Q: What does rev-vdW-DF2 give for SiH3 adsorbed on Mo(110) already carrying 2.9 (CH3)3CN adsorbates per square nanometre (cell cross-section 1.75 nm^2) (remark: an adsorbed state may be short-lived)?
A: The net Bader charge on the adsorbate is -0.64 e, the work function change on adsorption is 0.02 eV and the highest harmonic wavenumber of the adsorbate is 2074 cm-1.

Task: estimate the LAK on r²SCAN geometries result for an In atom (bonded to 6 O; to 5 O without the defect; 2.81 Å from the defect) at an O vacancy (charge +2; the missing O was bonded to 3 In and 1 Ga; nearest metals Ga at 2.1 Å, In at 2.3 Å, In at 2.4 Å, In at 2.8 Å and Zn at 2.9 Å) in amorphous In-Ga-Zn oxide (In:Ga:Zn = 3:2:1) (remark: such values missed their lab check, which had only other elements; a learned potential made the glass; includes a lasting rearrangement of the glass).
Answer: quadrupole coupling C_Q of ¹¹⁵In 161 MHz

Task: estimate the r²SCAN result for Mn_N in ditantalum nitride in P-31m (most favorable crystallographically distinct site).
Answer: Bader charge of Mn -1.42 e, magnetic moment of Mn 0.0 μB, relaxation volume 12.9 Å³ and shortest Mn-Ta distance 2.33 Å

Q: What does one-shot HSE06 on r²SCAN+rVV10 orbitals and geometries give for a free-standing (100) film of 6 cation layers cut from cubic (fluorite, Fm-3m) CeO2 (with 1 NH3 taken up on each face per 29 Å² cell) (remark: not checked against measurements; sensitive to the arrangement of H; the k-mesh can miss a band edge)?
A: The ionisation energy (mean of both faces) is 6.23 eV.

Task: estimate the PBEsol + dilute-defect thermodynamics result for V_Mo in pentamolybdenum trisilicide in I4/mcm (Mo site, Wyckoff 4b) (remark: not checked against measurements).
Answer: effective formation energy at low temperature (stoichiometric crystal) 1.22 eV

Q: What does PBE0-D3(BJ)//ωB97X-D3(BJ) give for the gas-phase dissociative ionization e⁻ + SiCl2(NiPr2) → SiCl2 + NiPr2⁺ (rearranged) + 2 e⁻ (remark: not checked against measurements)?
A: The thermochemical threshold energy at 0 K is 7.41 eV.

Task: estimate the r²SCAN+rVV10 on rev-vdW-DF2 geometries result for an ordered monolayer of the carboxylic acid C5H10O2 (R-COOH → RCOO* + H*, R = butyl, H* on a surface anion) on clean (-111) surface of monoclinic HfO2 (molecules packed at 2.29 per nm², 1 to a cell) (remark: this kind of calculation missed its lab check; such changes were mostly too negative).
Answer: change in work function on coating (the step in the vacuum level, with no band bending) -1.53 eV

Q: What does r²SCAN+rVV10 give for isolated Co atom on defective free-standing ML GaS (one V_S, upper face) (adsorption from the upper side, 63 sheet atoms per supercell)?
A: The highest filled level relative to the vacuum (on the atom's side) is -5.67 eV and the lowest empty level relative to the vacuum (on the atom's side) is -4.15 eV.